DFT results

Stillinger-Weber (force field) gives Cd6STe5 (P-4m2) an elastic stiffness c44 of 25.79 GPa, a ν_H of 0.291, a longitudinal wave speed c_L in a polycrystal of 3.598 km/s, an isotropic aggregate V_S of 1.953 km/s and a Debye temperature from elastic constants of 203.6 K.
rev-vdW-DF2 predicts that LiPO2 (P4mm) has an average electron effective mass of 0.55 m_0.
PBE+D3(BJ) predicts that tetragonal HfSn3Se8 (P-4m2) (at 2 GPa) has a unit-cell edge length a of 4.461 Å, a unit cell dimension c of 15.04 Å, a ρ of 6.472 g/cc, a mean nearest-neighbour distance of 2.623 Å, a smallest first-neighbour distance of selenium of 2.562 Å and a first-shell Se bond distance (max.) of 2.659 Å.
PBEsol predicts that trigonal Zn4S2SeTe (P3m1) (remark: doubtful: the gap is so narrow that the bands may be inverted) has an average electron effective mass of 0.12 m_0.
PBEsol gives monoclinic ZrGeO4 (zirconium orthogermanate) (C2/m) a lowest ω_opt(Γ) (< 0 if imaginary) of 86.61 cm⁻¹.
PBEsol gives orthorhombic Ni6Al2BiSb (Pmm2) an E_f of -0.14 eV per atom.
PBEsol gives trigonal FeCoCu (P3m1) a ρ of 9.127 g/cc, a mean nearest-neighbour distance of 2.444 Å, a unit-cell edge length a of 2.465 Å, a unit cell dimension c of 6.163 Å and a mean bond length between the Cu site and its 12 nearest neighbours of 2.499 Å.
r2SCAN predicts that WC-type molybdenum monophosphide (+2.4% biaxial strain in the (0001) plane) has a near-Fermi-level density of states (DOS, window half-width ≈ 0.2 eV) of 0.442 states/eV per atom, an average band velocity magnitude at E_F of 5.627 10⁵ m/s, an E_strained − E_unstrained of 19.57 meV per atom and a mean in-plane stress (negative in compression) of 8.884 GPa.
LDA predicts that rhombohedral Mn2Fe5 (R-3m) (remark: doubtful) has a near-Fermi-level density of states (DOS, window half-width ≈ 0.2 eV) of 1.720 states/eV per atom.
r2SCAN predicts that tetragonal La2AgAl (P4/mmm) (at 6 GPa) has an average band velocity magnitude at E_F of 3.913 10⁵ m/s.
PBE gives tetragonal SrNi2Ge2 (I4/mmm) (+3% uniaxial strain along [001]) an average Poisson strain of -0.822 %.
MACE-MPA-0 (machine-learned potential) predicts that CsCl-type ruthenium monosilicide (remark: without LO-TO splitting) has a highest-frequency Γ mode without LO–TO splitting of 244 cm⁻¹.